r2SCAN run on TiVW intermetallic [P3m1] finished: enthalpy of formation = 0.0 eV per atom
r2SCAN run on Dy4CoCd intermetallic [F-43m] finished: enthalpy of formation = -0.2 eV per atom